With r²SCAN, we obtain for PbZrY (space group P4/nmm) a N(EF) including spin-orbit coupling of 0.58 per eV per atom.
With r2SCAN+U, we obtain for CrPtCuO6 (space group C2/c) a N(EF) including spin-orbit coupling of 0.46 per eV per atom.
With r²SCAN, we obtain for SnNi2BaSb (space group P4/nmm) a N(EF) including spin-orbit coupling of 0.60 per eV per atom.
Calculations on Pt2Ca3P3 (space group Cmcm) with r²SCAN yield a N(EF) including spin-orbit coupling of 0.25 per eV per atom and a cohesive energy including spin-orbit coupling of 4.56 eV atom⁻¹.
With r²SCAN, we obtain for Pt3Sn2 (space group Cmcm) a N(EF) including spin-orbit coupling of 0.37 per eV per atom.
Calculations on Pu2K3O5F2 (space group I4/mmm) with r²SCAN yield a N(EF) including spin-orbit coupling of 0.92 per eV per atom.
Calculations on IrRh3La2Sb4 (space group P-4m2) with r²SCAN yield a N(EF) including spin-orbit coupling of 0.57 per eV per atom.
Calculations on Ga6Mn6Hf (space group Imm2) with r²SCAN yield a N(EF) including spin-orbit coupling of 0.38 per eV per atom.
Calculations on Pt4La2Ge3As (space group P-4m2) with r²SCAN yield a N(EF) including spin-orbit coupling of 0.59 per eV per atom.
With r²SCAN, we obtain for Hf4Se5S (space group C2/m) a N(EF) including spin-orbit coupling of 0.21 per eV per atom.
With r²SCAN, we obtain for PtPd2LaSi (space group I4mm) a N(EF) including spin-orbit coupling of 0.53 per eV per atom.
Calculations on Ba5Sr2Ta3O15 (space group I4) with r²SCAN yield a N(EF) including spin-orbit coupling of 0.37 per eV per atom.